Calculated properties

Crystal & Space group & observed & Theory & Result \\
\hline
Ca$_{3}$Cu$_{2}$O$_{4}$Br$_{2}$ & I4/mmm & - & PBE & E$_{form}$ -1.86 eV per atom \\
dhcp Co & - & Co (hcp, P63/mmc): saturation magnetisation 1.787 T (298 K); Co (phase not stated): ordered moment 1.71 μB (for Co, net of 3d and 4s parts, neutron diffraction) & PBE & maximum on-site magnetic moment 1.73 Bohr magnetons; saturation magnetization 1.76 T; unsigned degree of spin polarisation at E$_{F}$ 65 %; FM stabilisation energy against the most favourable competing order 103 meV per magnetic atom \\